First-principles data

r2SCAN+rVV10 run on (01-12) face of α-AlF3 after addition of one AlF3 formula unit, ligand transfer F* + SiBr4 → Br* + SiFBr3, which hands Br to the added Al atom (originally bonded to 5 F), simulation cell with a 1.92 nm² cross-section parallel to the surface (remark: the product has a lower form) finished: r(Br–Al) for the newly formed bond, product = 2.21 Å